Calculated properties

| Formula | Space group | Case | Theory | Result |
|---|---|---|---|---|
| ScIBr | P21/m | sheet, 1 layer | rVV10 | E_vac − E_F 3.50 eV |
| MgHg4SeTe4 | Imm2 | (100) surface, 4.6 Å film | MGGAC | calculated electronic band gap 2.07 eV |